Simulation summary

the reaction Rh(MeCp)(chd)* → Rh(cyclo[CH2CHCHCHCHCH])(MeCp)* + H* on Rh(111) precovered with 1.3 (MeCp) per nm², 1.57 nm² cell, chd: 1,3-cyclohexadiene by RPBE//rev-vdW-DF2 (remark: the reactant is unbound in this method, so this means little) -> intrinsic activation energy of the surface step, from the adsorbed reactant 0.73 eV
the reaction CH3OH* → CH3O* + H* on Mo(110) precovered with 8.0 O per nm², 1.12 nm² cell by r2SCAN+rVV10//rev-vdW-DF2 (remark: the same calculation in rev-vdW-DF2 missed its lab check on clean surfaces' barriers) -> intrinsic activation energy of the surface step, from the adsorbed reactant 0.65 eV, activation energy of the reverse reaction from the separately adsorbed products 1.99 eV, E_TS(covered) − E_TS(clean), both relative to the gas phase 0.31 eV
reaction Ru(dmbd)(CO)3* → Ru(dmbd)(CO)2* + CO* on Ru(10-15) precovered with 1.2 dmbd per nm², 1.69 nm² cell, dmbd: 2,3-dimethylbutadiene by optB88-vdW//rev-vdW-DF2 (remark: the same calculation in rev-vdW-DF2 missed its lab check on clean surfaces' barriers; an adsorbed state may be short-lived; only an estimate, as no saddle converged) -> intrinsic activation energy of the surface step, from the adsorbed reactant 0.21 eV
the reaction CH3OH* → CH3O* + H* on Ir(111) precovered with 2.9 PF3 per nm², 1.03 nm² cell by optB88-vdW//rev-vdW-DF2 (remark: the same calculation in rev-vdW-DF2 missed its lab check on clean surfaces' barriers) -> intrinsic activation energy of the surface step, from the adsorbed reactant 0.84 eV, activation energy of the reverse reaction from the separately adsorbed products 0.62 eV, E_TS(covered) − E_TS(clean), both relative to the gas phase 0.02 eV